Task: estimate the PBEsol ΔSCF on r2SCAN+rVV10 geometries result for a surface Ga atom (bonded to 4 O; 0.7 Å below the adsorbate-free surface's top heavy atom) beside intact adsorbed MoF6 on pristine β-Ga<sub>2</sub>O<sub>3</sub>(010) (surface coverage 0.73 nm⁻²) (remark: its lab check passed, but had no case like this; the surface is metastable, as it has a lower form; partly dissociated, with a bond stretched by over 18%; at best metastable, as a reacted form is lower; a bond of the surface opens).
Answer: gallium 2p3/2 core-electron binding energy shift (ΔCEBE) from the same level in the substrate 0.50 eV

Task: estimate the PBEsol ΔSCF on r2SCAN+rVV10 geometries result for a surface Ga atom (bonded to 3 N, and to C of the adsorbate; 0.1 Å above the adsorbate-free surface's top heavy atom; one of 2 alike) beside intact adsorbed hexafluorobutadiene on pristine GaN(10-10) (surface coverage 1.01 nm⁻²) (remark: its lab check passed, but had no case like this).
Answer: gallium 2p3/2 core-electron binding energy shift (ΔCEBE) from the same level in the substrate 0.25 eV